Simulation summary

According to HSE, CdInSbTe (space group R3m) has a calculated minimum vertical gap between the valence and conduction bands of 0.82 eV.